the short-circuited RuO2(100)/Pca2_1-Hf0.5Zr0.5O2(001)/RuO2(100) heterostructure with each electrode terminated by its O plane (8 cation planes thick, ordered alloy, rutile RuO2 strained to fit the film, abrupt single-domain model, polarization counted from cubic fluorite, with 1/2 O added and 1/2 H added for each outermost cation at its top interface, polarized toward the top interface) was studied in LDA on r2SCAN+rVV10 geometries (remark: not checked against measurements; sensitive to spin; sensitive to spin in the reference capacitor; the reference film became distorted at an interface), where its shift of the top interface's electron barrier from the stoichiometric interface's equals 1.57 eV.

the short-circuited TaN(111)/Pca2_1-Hf0.5Zr0.5O2(001)/TaN(111) heterostructure with each electrode terminated by its Ta plane (8 cation planes thick, ordered alloy, rock-salt TaN strained to fit the film, abrupt single-domain model, polarization counted from cubic fluorite, with 1/2 O removed and 1/2 N added for each outermost cation at its top interface, polarized away from the top interface) was studied in LDA on r2SCAN+rVV10 geometries (remark: not checked against measurements; an electrode reconstructed; an electrode reconstructed in the reference capacitor), where its shift of the top interface's electron barrier from the stoichiometric interface's equals 0.33 eV.